Simulation summary

Calculations on a free-standing rock-salt (Fm-3m) AlN(110) slab with 10 cation layers ((2×2) cell, 5 H2O(ads)/46 Å² on each side) with PBEsol on r2SCAN+rVV10 geometries (remark: the same calculation in r2SCAN+rVV10 missed its lab check) yield a surface energy σ (mean of both faces, relative to the crystal and free H2O at 0 K) of -2.45 J/m² and a reaction energy per H2O taken up by the bare film (negative if exothermic) of -3.369 eV.
With rev-vdW-DF2//r2SCAN+rVV10, we obtain for the removal of one surface atom as ZrF4(g) on hydroxylated monoclinic ZrO2 (001) slab, 7.5 bridging OH per nm², 7.5 OH per nm² replaced by F (simulation cell with a 1.07 nm² cross-section parallel to the surface) (remark: not checked against measurements; an upper bound) a ΔE_removal at the most favorable site found, with any ligands drawn from the surface of 5.38 eV.
With HSE06, we obtain for the v_O–Ca_Ga pair in beta-Ga2O3 (charge +2, spin 1/2, on the Ga site with 4 O at a mean 1.84 Å and the O site with 3 Ga at a mean 1.91 Å, about C1 symmetry, nucleus: O with 2 Ga at 1.90 to 2.06 Å and 1 Ca at 2.34 Å, with the most spin) a ¹⁷O A-tensor eigenvalue of smallest magnitude of 66.5 MHz, an oxygen-17 hyperfine interaction tensor eigenvalue with the middle absolute value of 68.9 MHz, a largest-magnitude principal value of the ¹⁷O hyperfine tensor of -309 MHz and a core-polarization contribution to the ¹⁷O isotropic hyperfine coupling constant of 107 MHz.
With PBEsol on HSE06 geometries, we obtain for C on O's site next to Y on Hf's site in HfO2 in Pca21 (charge 0, spin 1/2, on the O site with 4 Hf at a mean 2.18 Å, about C1 symmetry) (remark: the electron may be partly the host's own) a net unpaired spin on all carbon atoms combined of 0.60 electrons, a net unpaired spin on all hafnium atoms combined of 0.10 electrons, a net unpaired spin on all oxygen atoms combined of 0.27 electrons and a net unpaired spin on all yttrium atoms combined of 0.03 electrons.